Calculated properties

Q: What does PBE give for a neutral Al interstitial in tetragonal InAl2P3 (I-4m2) (30-atom cell, from the pure elements) (remark: doubtful: it includes the strain energy of another functional's geometry)?
A: The defect formation energy is 4.0 eV.

Q: What does PBEsol give for a neutral vacancy on the O sublattice (next to 6 Mg) in rhombohedral Mg3Zn2O5 (R-3m) (40-atom cell, from the pure elements)?
A: The defect formation energy is 6.7 eV.

Q: What does SevenNet-l3i5 (machine-learned potential) give for a neutral Nb vacancy in TaNbC (P3m1) (27-atom cell, from the pure elements)?
A: The defect formation energy is 4.2 eV.

Task: estimate the PET-OMat-S (machine-learned potential) result for a neutral Y-on-In antisite defect in tetragonal YSc2InN4 (I-4m2) (32-atom cell, from the pure elements).
Answer: defect formation energy -4.1 eV